DFT results

- NbMoCo2Si2 (Pmn21): AM05 (remark: doubtful: it includes the strain energy of another functional's geometry) mixing energy relative to NbCoSi and MoCoSi in the Pnma structure -4.885 meV/atom